DFT results

saddle point on the gas-phase oxygen-transfer path from IrH(PF3)3 + N2O to IrH(O)(PF3)3 + N2, on the triplet potential energy surface, elementary step 2 of 2 by ωB97X-D3(BJ) -> length of the N–O bond that is cleaved in the reaction 1.53 Å, MBO(N–O) for the bond broken during the reaction 0.73, Ir-O internuclear distance for the bond formed in going from reactants to products 2.12 Å, Mayer bond order for the iridium–oxygen bond established in the course of the reaction 0.61